PBEsol gives Ca3MoO6 (space group R3) an arithmetic mean of the Voigt and Reuss shear moduli of 53.05 GPa, an E_Hill of 137.7 GPa, a single-crystal elastic constant C11 of 216.9 GPa, a single-crystal elastic constant C12 of 102.7 GPa and a single-crystal elastic constant C13 of 70.81 GPa. WC gives hexagonal cesium vanadium trichloride (space group P6₃/mmc, #194) (remark: not the ground state) a largest local spin magnetic moment μ_spin of 2.430 μB. Experiment gives it an ordered moment of 1.9 μB (CsNiCl3 type, single crystal, for V, extrapolated to 0 K). PET-OMat-S+D3(BJ) (machine-learned potential) predicts that Al₂InAs₃ (space group Imm2, #44) (2 GPa) has a cell volume per atom of 23.8 A^3/atom. PBEsol predicts that Co₃Ru₃MoTi (space group P4̄m2, #115) has a room-temperature resistivity of 19.3 uOhm cm. HSE12s predicts that Ga₄C₂SSe (space group I4̄, #82) has a calculated energy gap of 2.22 eV. PBEsol gives Al₂Pt₃La (space group P6/mmm, #191) a DOS near EF (about ±0.2 eV) of 0.324 states/eV per atom. PBEsol on HSE06 bands+SOC predicts that Cd₂SeTe (space group R3m, #160) (+1% strain applied along the [0001] axis) has a 300 K electron mobility averaged over x, y and z of 948.8 cm²/(V s), an electron mobility along the stress direction at room temperature of 978.3 cm²/(V s), an average electron mobility perpendicular to the stress at room temperature of 934.0 cm²/(V s), an isotropically averaged hole mobility (T = 300 K) of 117.2 cm²/(V s), a hole mobility along the stress direction at room temperature of 26.05 cm²/(V s) and a 300 K mobility of holes averaged over directions perpendicular to the stress of 162.8 cm²/(V s). r2SCAN gives Pb₂SeTe (space group R3̄m, #166) a cell volume per atom of 32.1 A^3/atom. r2SCAN predicts that Zn₆NbTi (space group P4/mmm, #123) has a ρ of 7.519 g/cm^3, an avg. NN distance rNN of 2.742 Å, a unit-cell edge length a of 3.891 Å, a lattice parameter c of 7.774 Å and an average Ti-site bond length (12 nearest neighbors) of 2.743 Å. PBEsol gives Na₄Fr₄Te₃Se (space group I4mm, #107) (+3% strain applied along the [110] axis) an energy relative to the unstrained structure of 2.415 meV atom⁻¹ and a uniaxial stress σ (positive in tension) of 0.665 GPa. PET-MAD-S 1.6 (machine-learned potential) gives Cd₄S₃Te (space group Amm2, #38) (remark: without LO-TO splitting) a highest phonon wavenumber at q = 0 (without LO–TO splitting) of 279 1/cm. r2SCAN gives MgTiZnGa (space group Pmmm) a unit-cell edge length a of 3.823 Å, a lattice parameter b of 4.011 Å, a lattice parameter c of 4.173 Å, a ρ of 5.380 g/cm^3 and an avg. NN distance rNN of 2.770 Å. vdW-DF-C09 gives Sr2LaFeRu2O9 (space group P-3m1) (remark: doubtful: it includes the strain energy of another functional's geometry) a ΔEf of -2.41 eV per atom. r2SCAN predicts that Pt₂RuSc₃ (space group C2/m, #12) has a cell volume per atom of 17.1 A^3/atom. rev-vdW-DF2 predicts that 3R-niobium disulphide has a DOS near EF (about ±0.4 eV) of 0.728 states/eV per atom. LDA gives In4Al3P6Sb (space group Cm) a calculated energy gap of 1.07 eV. PBEsol predicts that RbCsHOF (space group Cm, #8) has a mean first-shell distance at the F site of 2.766 Å. r2SCAN gives CoVSi (space group F4̄3m, #216) ((001)-plane biaxial strain: +1.6%) a ρ of 5.764 g/cm^3, an avg. NN distance rNN of 2.346 Å, a minimum distance from Co to its nearest neighbors of 2.346 Å, a longest Co–X distance (X = first-shell neighbor) of 2.346 Å and an out-of-plane strain ε⊥ for the (001) orientation of -1.175 %. HSE12s+SOC predicts that BaAlAu2Zn (space group I-4m2) (on the lattice of BaMgAu2Zn) has a DOS near EF (about ±0.2 eV) of 0.382 states/eV per atom. r2SCAN predicts that Al₃N₂P (space group Imm2, #44) ((001)-plane biaxial strain: -1.6%) has a unit-cell edge length a of 3.270 Å, a lattice parameter b of 9.918 Å, a lattice parameter c of 4.763 Å, a ρ of 3.009 g/cm^3, an avg. NN distance rNN of 1.966 Å and a minimum distance from Al to its nearest neighbors of 1.905 Å. PBEsol predicts that TiNbRu3Al (space group Amm2) has a DOS near EF (about ±0.2 eV) of 0.208 states/eV per atom, an arithmetic mean of the Voigt and Reuss shear moduli of 119.6 GPa, an E_Hill of 307.7 GPa, an unscreened plasma energy averaged over polarisation directions of 3.376 eV, a direction-averaged ρλ of 24.55 10⁻¹⁶ Ω m² and a Poisson's ratio (Voigt–Reuss–Hill average) of 0.286. HSE06 gives GaSc₂N₃ (space group Pmmm, #47) (at the lattice parameters of Sc₂InN₃) an avg. NN distance rNN of 2.249 Å and an average Ga-site bond length (6 nearest neighbors) of 2.260 Å. EAM (force field) predicts that Ni₄PdCo (space group Cmmm, #65) ((001)-plane biaxial strain: +2.25%) has an energy relative to the unstrained structure of 5.417 meV atom⁻¹ and a ⟨σ∥⟩ (tension positive) of 3.021 GPa. r2SCAN predicts that HfMgSiO₅ (space group Cc, #9) has an average Hf-site bond length (6 nearest neighbors) of 2.078 Å. r2SCAN gives PtRuMoW (space group Ama2, #40) (at the lattice parameters of NbMoRuPt) an avg. NN distance rNN of 2.554 Å and an average W-site bond length (14 nearest neighbors) of 2.900 Å. SOGGA gives AlZnSc₂ (space group Cmmm, #65) a cell volume per atom of 18.3 A^3/atom. HSE06 gives InCuTi₂ (space group P4/mmm, #123) (at the lattice parameters of Ti₂PdIn) a calculated energy gap of 0.00 eV. HSE06 gives LaAgGaIn (space group F-43m) (remark: doubtful: it includes the strain energy of another functional's geometry) a ΔEf of -0.45 eV per atom. r2SCAN predicts that Cd2GeSiAs4 (space group I-42m) has a cell volume per atom of 24.7 A^3/atom. PBEsol predicts that GaCu₄Hf (space group F4̄3m, #216) has a ΔEf of -0.15 eV per atom. AM05 gives Pt9AlGa2 (space group P-3m1) a ΔEf of -0.54 eV per atom. MS-PBEl predicts that Ga2AlB2P5 (space group Cm) has a ΔEf of -0.32 eV per atom.